DFT results

formula	space group	system	functional	result
MnReGe2	P21	(001) surface, 14.4 Å film	GGA-PBEsol	mean nearest-neighbour (NN) spacing 2.393 Å; film thickness measured between the outermost atomic centers 14.43 Å; smallest interatomic separation 2.207 Å
Nb2S5	Pmmn, #59	2D form, 1 layer	r2SCAN+D3(BJ)	mean nearest-neighbour (NN) spacing 2.256 Å; z_max − z_min of the atomic positions 5.305 Å; lattice parameter a 4.527 Å; cell length b 14.48 Å
anti-NiAs-type niobium(III) nitride	-	(10-10) slab, 7.7 Å film	GGA-PBE	mean nearest-neighbour (NN) spacing 2.156 Å; film thickness measured between the outermost atomic centers 6.450 Å; smallest interatomic separation 2.127 Å
Cu3Sn	-	(0001) thin film, about 8 Å thick, with Rh for the outermost Sn	GGA-PBEsol	mean nearest-neighbour (NN) spacing 2.569 Å; z_max − z_min of the atomic positions 6.310 Å; substituent–host NN distance in the slab 2.562 Å
Sb2Te3 (diantimony tritelluride)	R-3m, #166	2D form, 2 layers	PBE+D3(BJ)	mean nearest-neighbour (NN) spacing 3.028 Å; z_max − z_min of the atomic positions 17.41 Å; mean spacing of neighbouring layers 10.03 Å
VWSi4	C2/m, #12	(100) slab, 11.8 Å film	GGA-PBE	mean nearest-neighbour (NN) spacing 2.537 Å; film thickness measured between the outermost atomic centers 10.23 Å; smallest interatomic separation 2.497 Å
AgPb4O4Cl	P4/n, #85	2D form, 2 layers	rev-vdW-DF2	mean nearest-neighbour (NN) spacing 2.306 Å; z_max − z_min of the atomic positions 12.14 Å; mean spacing of neighbouring layers 6.287 Å
tetragonal hafnium(IV) oxide	-	(100) slab, 7.1 Å film	GGA-PBEsol	mean nearest-neighbour (NN) spacing 2.013 Å; film thickness measured between the outermost atomic centers 5.673 Å; smallest interatomic separation 1.995 Å
TiMoN2	P-6m2	(11-20) surface, 5.8 Å film	GGA-PBE	mean nearest-neighbour (NN) spacing 2.017 Å; film thickness measured between the outermost atomic centers 4.318 Å; smallest interatomic separation 1.943 Å
ordered NbAs0.5P0.5	Imm2, #44	(010) slab, 5.1 Å film	GGA-PBEsol	mean nearest-neighbour (NN) spacing 2.498 Å; film thickness measured between the outermost atomic centers 3.405 Å; smallest interatomic separation 2.444 Å
ordered In0.5Ga0.5N	P3m1, #156	(11-20) slab, 5.0 Å film	LDA	mean nearest-neighbour (NN) spacing 1.919 Å; film thickness measured between the outermost atomic centers 3.545 Å; smallest interatomic separation 1.829 Å
beta-MoB	Cmcm	(001) surface, 7.7 Å film	GGA-PBEsol	mean nearest-neighbour (NN) spacing 2.031 Å; film thickness measured between the outermost atomic centers 6.054 Å; smallest interatomic separation 1.792 Å